Computed values

Cr2GaN [R3m], spins ferromagnetic; AM05; calculated band gap 0.00 eV
RuAg6Pd2 [Immm, orthorhombic], same cell size and shape as RuPd2Pt6; r²SCAN; spin polarisation near the Fermi level -49.88 %
La3Cu2Sn4 [C2/m, monoclinic], (100)-plane biaxial strain: +2%; HISS; volume 27.2 Å³ per atom
Mg2GeO4 [Fd-3m, cubic], under 10 GPa pressure; r²SCAN; hole mass (harmonic mean over directions) 0.950 m_e
BeHg3S4 [I-42m, tetragonal]; vdW-DF2; formation energy -0.32 eV per atom
LuGaO3 [C2/m]; SevenNet-l3i5 (machine-learned potential); formation energy -2.66 eV per atom
cinnabar-type HgSe, under +2.4% shear between [11-20] and [1-100]; optB88-vdW; mean electron effective mass 0.60 electron masses [experiment: unstrained HgSe (F-43m): electron mass 0.03 m_e (density-of-states)]
Sr2PdH4 [I4/mmm]; HSE06; volume 15.1 Å³ per atom
cubic RbMnCl3; r²SCAN; net magnetic moment 0.00 μB per atom
InAl3P3Sb [Pmm2, orthorhombic]; MS2 (remark: doubtful); hole mass (harmonic mean over directions) 0.309 m_e
RhC6N6H3 [P-31m, trigonal], (0001)-plane biaxial strain: +2.4%; HSE06; calculated band gap 7.08 eV
rock salt CdO, (001)-plane biaxial strain: +2%; PBEsol; density of states within about 0.2 eV of the Fermi level 0.176 states/eV per atom; mean Fermi velocity 2.347 10⁵ m/s; energy relative to the unstrained cell 6.018 meV/atom; mean in-plane stress, positive in tension 3.552 GPa